Within r2SCAN on HSE06 geometries, Al on B's site next to Si on B's site in h-BN (P63/mmc) (at the measured lattice, charge 0, spin 1/2, about C1 symmetry, nucleus: N with 3 B at 1.44 to 1.45 Å, 3.12 Å from the atom with the most spin) (remark: in a test radical the isotropic part was over 25% off the all-electron value) is found to have an a_iso(¹⁴N) of 13.4 MHz and a nitrogen-14 anisotropic hyperfine parameter (A∥ − a)/2 of 2.58 MHz.

Within r2SCAN on HSE06 geometries, the Ge_Al–Sc_Al complex in w-aluminum nitride (charge 0, spin 1/2, about C1 symmetry, nucleus: N with 2 Al at 1.84 to 1.86 Å, 1 Ge at 1.89 Å and 1 Sc at 2.08 Å, 1.89 Å from the atom with the most spin) (remark: this charge is never the stable one; in a test radical the isotropic part was over 25% off the all-electron value) is found to have an a_iso(¹⁴N) of 39.4 MHz and a nitrogen-14 anisotropic hyperfine parameter (A∥ − a)/2 of 5.33 MHz.

The K_Ga defect in wurtzite gallium nitride (charge 0, spin 1, about Cs symmetry, nucleus: N with 4 Ga at 1.92 to 1.96 Å, 2.84 Å from the atom with the most spin, mean of 2 alike) was studied in r2SCAN on HSE06 geometries (remark: in a test radical the isotropic part was over 25% off the all-electron value), where its a_iso(¹⁴N) equals 2.41 MHz and its nitrogen-14 anisotropic hyperfine parameter (A∥ − a)/2 equals 1.35 MHz.

Within PBEsol on HSE06 geometries, the Rh_Si defect in beta-silicon nitride (No. 176) (charge -2, spin 3/2, about Cs symmetry, nucleus: N with 2 Si at 1.65 Å and 1 Rh at 2.07 Å, 2.07 Å from the atom with the most spin) is found to have an a_iso(¹⁴N) of 11.4 MHz, a nitrogen-14 anisotropic hyperfine parameter (A∥ − a)/2 of 1.23 MHz, a quadrupolar coupling constant C_Q for nitrogen-14 of -1.66 MHz and a spin-up minus spin-down electron count in the atom's Voronoi cell of 0.166 electrons.